Simulation summary

Within r2SCAN, La on Si's site in Si2ON2 (Cmc21) is found to have a lanthanum Bader net charge at a total defect charge of 0 of 2.05 e, a lanthanum Bader net charge at a total defect charge of -1 of 2.04 e, a lanthanum Bader net charge at a total defect charge of -2 of 1.88 e and a lanthanum Bader net charge at a total defect charge of -3 of 1.88 e. Within r2SCAN, Mg-site La (LaMg) in sellaite (MgF₂) is found to have a lanthanum Bader net charge at a total defect charge of +1 of 2.37 e. Within HSE06, substitutional La on the Mo site in the Mo(110)/amorphous SiO₂/Mo(110) stack with 1.8 extra O atoms per nm² (1.6 Å from the outermost atomic plane of the electrode at interface 1, coordinated by 6 Mo and 2 O, 8.9×10¹³ cm⁻²) (remark: one site in one model; the defect moves or rebonds away from this site) is found to have a Bader charge on La of 1.81 e. Within r2SCAN, Zr-site La (LaZr) in tetragonal ZrO₂ (remark: this charge state isn't settled) is found to have a lanthanum Bader net charge at a total defect charge of +1 of 2.16 e and a lanthanum Bader net charge at a total defect charge of -1 of 2.13 e.